First-principles data

The V_N–C_Si complex in β-Si3N4 (N site with Si coordination number 3 and average bond distance 1.73 Å, supercell moment 0 μB for charge +1, 1 μB for charge 0) was studied in HISS (remark: such values missed their lab check), where its emission width at 0 K (electron capture at charge +1) equals 0.59 eV and its emission width at 0 K (hole capture at charge 0) equals 0.82 eV.
Within r2SCAN+rVV10, the reaction Si-OH + CH3OH → Si-OCH3 + H2O of one molecule with one Si-OH bond in amorphous SiO2 with one OH group per six Si atoms (Si36O75H6 model) (at one 1.61 Å bond picked as typical, with the attacked Si bonded to 4 O, and the leaving O to 1 H and 1 Si at an angle of 127° to the bond, with the molecule beside it, before it reacts) (remark: the glass is a bond-switching model) is found to have a Bader charge of the attacked Si of 3.26 e, a Bader charge of the leaving O of -1.47 e, a Bader charge of the molecule's O of -1.18 e and a Bader charge of the transferred H of 0.62 e.
Within LAK on r2SCAN geometries, a Zn atom (bonded to 4 O and 1 H; to 4 O without the defect; 2.15 Å from the defect) at an O vacancy with one H 3.9 Å away (charge -1; as H on metal; the missing O was bonded to 2 Ga and 2 Zn; the metals nearest to the vacant site are Ga at 1.4 Å, Ga at 1.7 Å, Ga at 2.1 Å, Ga at 3.0 Å and Ga at 3.6 Å) in amorphous Ga-Zn-O with Ga:Zn = 5:1 (remark: such values missed their lab check; a learned potential made the glass; metals trap two of the electrons) is found to have a quadrupole coupling C_Q of ⁶⁷Zn of 26.5 MHz.
a threefold-coordinated Ge site (two Ge neighbors, one O neighbor) with Cl added to its dangling bond near the Al2O3/Ge(001) boundary (d = 0.2 Å into Ge, interface 2: lower Ge(001)/Al2O3) was studied in HSE06 (remark: one site in one model), where its net spin moment (charge state 0) equals 0.00 μB, its length of the Cl atom's shortest bond, to Ge (charge state 0) equals 2.171 Å and its intrinsic atomic orbital (IAO) charge of the Cl atom (charge state 0) equals -0.16 e.